[rev-vdW-DF2] monoclinic ordered HgSe₀.₂₅S₀.₇₅ (Pm) (remark: doubtful: the cell and its end members may not have kept one structure): enthalpy of mixing ΔH_mix from the Pnma end members HgS and HgSe = 3.871 meV/atom